Simulation summary

[r²SCAN+rVV10] unsupported (101) thin film of I41/amd anatase TiO2 with a thickness of 6 metal-atom layers, 2×1 surface cell, no adsorbates (remark: not checked against measurements): average bond distance in metal layer 1 counting inward from the surface (mean of top and bottom) = 1.918 Å, average bond distance in metal layer 2 counting inward from the surface (mean of top and bottom) = 1.943 Å, average bond distance in metal layer 3 counting inward from the surface (mean of top and bottom) = 1.944 Å
[r²SCAN+rVV10] unsupported 3-cation-layer ZrO2 (211) slab cleaved from the antipolar Pbca phase, orientation given in the axes of a 10.1 × 5.3 × 5.1 Å cell, both faces clean (remark: not checked against measurements): average bond distance in metal layer 1 counting inward from the surface (mean of top and bottom) = 2.125 Å, average bond distance in metal layer 2 counting inward from the surface (mean of top and bottom) = 2.148 Å
[r²SCAN+rVV10] M-phase (P21/c) HfO2 (-111) film with 5 layers of metal ions and vacuum on both sides, NH3 uptake: 1 per 44 Å² per face (remark: not checked against measurements): average bond distance in metal layer 1 counting inward from the surface (mean of top and bottom) = 2.124 Å, average bond distance in metal layer 2 counting inward from the surface (mean of top and bottom) = 2.126 Å, average bond distance in metal layer 3 counting inward from the surface (mean of top and bottom) = 2.126 Å
[r²SCAN+rVV10] 3-cation-layer free-standing (110) slab of NaCl-type MgO (Fm-3m), pristine surface (remark: not checked against measurements): average bond distance in metal layer 1 counting inward from the surface (mean of top and bottom) = 2.057 Å, average bond distance in metal layer 2 counting inward from the surface (mean of top and bottom) = 2.074 Å
[r²SCAN+rVV10] free-standing (100) film of 4 cation layers cut from body-centred tetragonal (P42/mnm) AlN, orientation given in the axes of a 5.3 × 5.3 × 3.1 Å cell, both faces clean (remark: not checked against measurements): average bond distance in metal layer 1 counting inward from the surface (mean of top and bottom) = 1.830 Å, average bond distance in metal layer 2 counting inward from the surface (mean of top and bottom) = 1.872 Å
[r²SCAN+rVV10] M-phase (P21/c) Hf0.5Zr0.5O2 (011) film with 8 layers of metal ions and vacuum on both sides, alternating Hf and Zr planes, 1 O per surface per 38 Å² cell replaced by 2 F each (remark: not checked against measurements): mean cation–anion bond length in cation layer 1 (numbered from the higher-vacuum-level side) = 2.078 Å, mean cation–anion bond length in cation layer 2 (numbered from the higher-vacuum-level side) = 2.130 Å, mean cation–anion bond length in cation layer 3 (numbered from the higher-vacuum-level side) = 2.131 Å, mean cation–anion bond length in cation layer 4 (numbered from the higher-vacuum-level side) = 2.131 Å, mean cation–anion bond length in cation layer 5 (numbered from the higher-vacuum-level side) = 2.132 Å, mean cation–anion bond length in cation layer 6 (numbered from the higher-vacuum-level side) = 2.130 Å
[r²SCAN+rVV10] (100)-cut slab of θ-Al2O3 (C2/m) with 6 cationic layers and vacuum on both sides, 3 HF adsorbed per side per 33 Å², (2×1) surface unit cell, indices of the 11.8 × 2.9 × 5.6 Å bulk cell (remark: not checked against measurements): average bond distance in metal layer 1 counting inward from the surface (mean of top and bottom) = 1.817 Å, average bond distance in metal layer 2 counting inward from the surface (mean of top and bottom) = 1.851 Å, average bond distance in metal layer 3 counting inward from the surface (mean of top and bottom) = 1.850 Å
[r²SCAN+rVV10] a free-standing (110) film of 8 cation layers cut from cubic (fluorite, Fm-3m) CeO2, with 1 NH3 taken up on each face per 42 Å² cell (remark: not checked against measurements): average bond distance in metal layer 1 counting inward from the surface (mean of top and bottom) = 2.285 Å, average bond distance in metal layer 2 counting inward from the surface (mean of top and bottom) = 2.352 Å, average bond distance in metal layer 3 counting inward from the surface (mean of top and bottom) = 2.348 Å, average bond distance in metal layer 4 counting inward from the surface (mean of top and bottom) = 2.351 Å